| compound | space group | system | functional | remark | net spin magnetization integrated over the cell [μB] | maximum site-projected spin moment [μB] |
|---|---|---|---|---|---|---|
| MoSn2O6 | P42/mnm | F substituting for O (site 1 of 2), 1 in 24 | DFT (r2SCAN) | - | 9 | 1.818 |
| Na2BSO4F3 | P-1 | N substituting for O (site 2 of 4), 12.5% N | DFT (r2SCAN) | - | 1 | 0.522 |
| Ba2OsHO6 | Cm | Rb substituting for Ba, 1 in 10 | DFT (r2SCAN) | not the ground state | 4 | 0.414 |
| hexagonal GeI2 | P6_3mc | Ga at the Ge position, 1 out of 8 | r²SCAN+rVV10 | doubtful: the moment doesn't fit the electron count, so bands are partly filled on this k-mesh | 0.778 | 0.254 |